Crystal, Symmetry, System, Theory, Result
barium calcium bismuth hydride (BaCaBiH), "P4/nmm, No. 129", -, HSE06, calculated min. direct gap 1.55 eV; calculated E_gap with SO coupling 1.01 eV; calculated smallest same-k valence-to-conduction gap with SOC 1.06 eV
silver copper iron fluoride (AgCuFeF6), "C2/c, No. 15", -, r²SCAN+U, volume 13.8 Å3/atom
CuRuO3F, P-1, -, r²SCAN, G-modulus 53.0 GPa; modulus of elasticity 136 GPa; Poisson ratio (ν) 0.29; ρ 5.60 g/cm3; incompressibility K 93.9 GPa; Ranganathan–Ostoja-Starzewski anisotropy index 2.5
Cs4O6, "P1, No. 1", -, r²SCAN, saturation magnetisation μ_0M_s 0.10 T; spin polarization at the Fermi level -100 %
AsBa2MgSb, "Cmc21, No. 36", -, r²SCAN+rVV10, avg. Bader charge (Ba) 1.29 e; avg. Bader charge (Mg) 1.51 e; avg. Bader charge (Sb) -2.06 e; avg. Bader charge (As) -2.02 e
lithium nickel platinum oxide (LiNiPtO4), "Imma, No. 74", -, r²SCAN+U, me* 1.60 mₑ
strontium zinc oxide (Sr2ZnO3), "Pnma, No. 62", -, r²SCAN shifted to the HSE06 gap, long-wavelength refractive index 1.89; electronic part of the relative permittivity (εel) 3.56; real refractive index (589 nm) 1.92; long-wavelength birefringence 0.033; birefringence value (Δn) at λ = 589 nm 0.036; reciprocal dispersive power 35
VMn2Fe intermetallic, "F-43m, No. 216", -, r²SCAN, density of states at the Fermi energy 0.97 per eV per atom
Ti4PdAu intermetallic, "P4/mmm, No. 123", -, r²SCAN, Re εr at 633 nm wavelength -3.6; ε2 at 633 nm 29
I2PdSe4Te2, "P-1, No. 2", -, r²SCAN+rVV10, n(Pd 4d) per atom summed over filled states 9.2; VBM-referenced center of mass of the occupied Pd 4d partial DOS -2.45 eV; n(Te 5s) per atom summed over filled states 1.9; VBM-referenced center of mass of the occupied Te 5s partial DOS -11.36 eV; n(Te 5p) per atom summed over filled states 3.6; VBM-referenced center of mass of the occupied Te 5p partial DOS -3.49 eV
Cs2LuF5, C2/m, -, r²SCAN, energy above the convex hull 0.0 meV per atom; energy of cohesion 4.97 eV atom⁻¹; ρ 5.35 g/cm3
ThSc4Mg3 intermetallic, "P4/mmm, No. 123", -, r²SCAN, interband part of Im ε(ω) at a photon energy of 3 eV 7.7; interband part of Im ε(ω) at a photon energy of 5 eV 6.6
HfMnRuRh, F-43m, -, r²SCAN, mean atoms-in-molecules (AIM) basin volume for Hf 12.4 Å³; mean atoms-in-molecules (AIM) basin volume for Mn 11.3 Å³; mean atoms-in-molecules (AIM) basin volume for Ru 19.2 Å³; mean atoms-in-molecules (AIM) basin volume for Rh 19.1 Å³
LaNi4Zn intermetallic, "F-43m, No. 216", -, r²SCAN, E_form -0.23 eV atom⁻¹
Y4Ir2Ag intermetallic, "R-3m, No. 166", -, r²SCAN, density of states at the Fermi energy 0.64 per eV per atom
AgHgITe, "R3m, No. 160", -, r²SCAN+rVV10 shifted to the HSE06 gap, no(589 nm) 2.73; index of refraction along c at a wavelength of 589 nm 2.74
Mg5Rh4Zn intermetallic, "P4/mmm, No. 123", -, r²SCAN, hyperbolic window width 0.00 eV; interband ε2 averaged over 800–2500 nm 31
YRh2Zn10 intermetallic, "Fmmm, No. 69", -, r²SCAN, density of states at the Fermi energy 0.43 per eV per atom
TaPtCu intermetallic, "Imm2, No. 44", -, r²SCAN, 44 component of the elastic stiffness tensor in Voigt notation 129 GPa; 55 component of the elastic stiffness tensor in Voigt notation 48.9 GPa; 66 component of the elastic stiffness tensor in Voigt notation 125 GPa
silver nickel cobalt sulfide (AgNiCo4S8), "F-43m, No. 216", -, r²SCAN, Ag 4d projected DOS at the Fermi level (states/eV per Ag atom) 0.11; Ni 3d projected DOS at the Fermi level (states/eV per Ni atom) 1.23; Co 3d projected DOS at the Fermi level (states/eV per Co atom) 0.32; S 3p projected DOS at the Fermi level (states/eV per S atom) 0.25
half-Heusler ZrIrAs, F-43m, -, r²SCAN, G-modulus 67.7 GPa; modulus of elasticity 179 GPa; Poisson ratio (ν) 0.32; ρ 10.4 g/cm3; incompressibility K 170 GPa; Ranganathan–Ostoja-Starzewski anisotropy index 0.10
D03 Mg3Pr, -, -, r²SCAN, interband ε2 averaged over 800–2500 nm 20
C3N2Ti8, "C2/m, No. 12", -, r²SCAN, color coordinate L* 76; colour parameter a* 1; CIELAB yellow-blue coordinate b* 8; C* (CIELAB color) 8
At2Br2Pt, "Cmmm, No. 65", -, r²SCAN+rVV10, electron effective mass along a 0.19 mₑ; electron m* (∥ b) 0.43 mₑ; electron effective mass along the c axis 0.43 mₑ
potassium gadolinium sulfide (KGdS2), "R-3m, No. 166", -, r²SCAN+rVV10, EFG tensor eigenvalue Vzz for K -1.70 ×10²¹ V/m²; electric field gradient asymmetry η at the potassium nucleus 0.00; absolute value of eQV_zz/h at the potassium nucleus 2.48 MHz; highest NQR transition frequency for K 1.24 MHz; EFG tensor eigenvalue Vzz for Gd 4.58 ×10²¹ V/m²; electric field gradient asymmetry η at the gadolinium nucleus 0.01
sodium barium scandium bromide (NaBaScBr6), "P-31c, No. 163", -, r²SCAN+rVV10 shifted to the HSE06 gap, long-wavelength refractive index 1.80; electronic part of the relative permittivity (εel) 3.23; real refractive index (589 nm) 1.84; long-wavelength birefringence 0.000; birefringence value (Δn) at λ = 589 nm 0.001; reciprocal dispersive power 25
Br7Cs2Ge2Rb, "C2/m, No. 12", -, r²SCAN+rVV10, n(Ge 4p) per atom summed over filled states 1.7; n(Br 4p) per atom summed over filled states 5.5; VBM-referenced center of mass of the occupied Br 4p partial DOS -2.96 eV
lanthanum silver silicide (La2AgSi), "P21/m, No. 11", -, r²SCAN, volume 27.8 Å3/atom
lanthanum magnesium antimonide (La2Mg2Sb3), "C2/m, No. 12", 121Sb Mössbauer effect, r²SCAN+rVV10, average isomer shift relative to InSb 1.21 mm/s
CsMnSb, P4/nmm, -, r²SCAN+rVV10, energy above the convex hull 0.0 meV per atom; energy of cohesion 2.88 eV atom⁻¹; ρ 5.16 g/cm3; E_form (SOC) -0.539 eV atom⁻¹
francium iridium chloride (FrIrCl6), "R-3m, No. 166", -, HSE06, calculated band-gap energy 0.51 eV
Fe4Pt5Ag intermetallic, "P4/mmm, No. 123", -, r²SCAN, free-carrier plasma energy without interband screening 6.43 eV; lowest unscreened intraband plasma energy over electric-field directions 5.12 eV; lowest plasmon excitation energy 22.57 eV; Q_LSP (−ε′/ε″) at 633 nm 0.03; percentage of solar radiation absorbed by an opaque slab 36 %; visible light transmittance of a 10 nm film 17 %